DFT results

According to LAK on r²SCAN geometries, Si3Ge:V (P-4m2, [V] = 7.5×10²⁰ cm⁻³, 2.08% of Si sites) (ordered alloy, periodic array of neutral dopants, site beside 2 Si and 2 Ge, at the undoped r2SCAN lattice, site symmetry mm2, no spin-orbit coupling) (remark: not checked against measurements; another form is close in energy, and other methods may prefer it) has a mean energy of the majority-spin V d level in the valence band (above the valence band edge) of -0.60 eV, a bottom of the majority-spin V d level in the valence band (above the valence band edge) of -1.29 eV, a top of the majority-spin V d level in the valence band (above the valence band edge) of -0.23 eV, a filling of the majority-spin V d level in the valence band of 100 % and a share on V of the majority-spin V d level in the valence band of 50 %.
According to LAK on r²SCAN+rVV10 geometries, the 2H polytype of MoTe2 (P63/mmc) with vanadium replacing 12.5% of the molybdenum (1.6×10²¹ dopant atoms per cm³) (bulk layered crystal, periodic array of neutral dopants, at the undoped r2SCAN+rVV10 lattice, no spin-orbit coupling) (remark: not checked against measurements; its carriers are neither clearly free nor bound; the valence band edge is ill-defined) has a mean energy of the majority-spin V d level in the valence band (above the valence band edge) of -0.50 eV, a bottom of the majority-spin V d level in the valence band (above the valence band edge) of -1.04 eV, a top of the majority-spin V d level in the valence band (above the valence band edge) of -0.06 eV, a filling of the majority-spin V d level in the valence band of 100 % and a share on V of the majority-spin V d level in the valence band of 33 %.